Computed values

Formula	Symmetry	System	Theory	Remark	Result
pristine Cu(111)	-	surface Cu atom (bonded to 9 Cu, and to S of the adsorbate; 0.1 Å above the adsorbate-free surface's top heavy atom; one of 4 alike) beside reacted Me2S2 (split into 2 × CH3S (on Cu)), coverage 1.14 × 10¹⁴ cm⁻²	r2SCAN+rVV10	other products may be lower	shortest bond length Cu-Cu 2.51 Å; longest bond length Cu-Cu 2.58 Å; bond length Cu-S (to the adsorbate) 2.25 Å
gaseous Co(hfac)2	-	hfac: hexafluoroacetylacetonato	PBE0-D3(BJ)	-	dipole moment 0.00 D; HOMO energy -8.22 eV; theoretical HOMO-LUMO gap 5.05 eV; zero-point energy 355.4 kJ/mol; standard entropy at 298 K 722 J/(mol K); harmonic wavenumber of the strongest infrared band 1243 cm-1
gas-phase dissociation Si(nBu)Cl3⁻ → SiCl3 + nBu⁻	-	-	ωB97M-V//ωB97X-D3(BJ)	not checked against measurements	dissociation energy at 0 K 4.27 eV
reaction of [SbCl(OH)$_{3}$]⁻ with Cl⁻ and H⁺ in water to give [SbCl$_{2}$(OH)$_{2}$]⁻ and H$_{2}$O	-	-	ωB97M-V/SMD//B3LYP-D4 with 12 explicit outer waters	not checked against measurements, and ωB97M-V/SMD's mean absolute error on binding constants is 1.8 log units	log10 of the equilibrium constant at 25 °C 1.9; standard Gibbs energy of reaction at 25 °C -10.7 kJ/mol
diamond cubic Si	Fd-3m	In on Si's site next to interstitial C, charge 0, spin 1/2, about Cs symmetry, nucleus: Si with 4 Si at 2.32 to 2.36 Å, 3.36 Å from the atom with the most spin, mean of 2 alike	PBEsol on HSE06 geometries	sensitive to the k-mesh; the isotropic part lacks core polarization	isotropic ²⁹Si hyperfine coupling a -33.8 MHz; axial ²⁹Si hyperfine coupling b (A∥ = a + 2b) -1.97 MHz
gaseous BFCl⁺	-	singlet, cation of: chlorofluoroboron	ωB97X-D3(BJ)	-	harmonic wavenumber (mode 1 of 4 in ascending order) 397 cm-1; harmonic wavenumber (mode 2 of 4 in ascending order) 400 cm-1; harmonic wavenumber (mode 3 of 4 in ascending order) 743 cm-1; harmonic wavenumber (mode 4 of 4 in ascending order) 1828 cm-1
decomposition of *CCCHCC to *CHCC and *C2 over ScSi(010) terminated by both Sc and Si (lattice constants c < a < b)	-	-	harmonic transition-state theory on r2SCAN+rVV10//rev-vdW-DF2	the same calculation in rev-vdW-DF2 missed its lab check on barriers	log10 of the forward rate constant in s⁻¹ (200 °C) 1.6; log10 of the forward rate constant in s⁻¹ (300 °C) 3.6; log10 of the forward rate constant in s⁻¹ (400 °C) 5.0
slab model of the monoclinic ZrO$_{2}$ ($\bar{1}$11) surface (P21/c, free-standing, 5 cation layers)	-	adsorbate: O as peroxide, atoms added per face per cell: 4, cell area: 44 Å²	r2SCAN+rVV10	not checked against measurements	surface energy (mean of both faces, relative to the crystal and free O2 at 0 K) 2.15 J/m²; energy relative to the bulk monoclinic (P21/c) phase and free O2 at 0 K 594.7 meV per cation; energy change from the bare film (per O added as a peroxide, taking up O2, negative if favorable) 0.543 eV; magnitude of the difference between its faces' vacuum levels 0.00 eV; change in ionisation energy from the bare film (from the bulk band edge, mean of both faces) 1.65 eV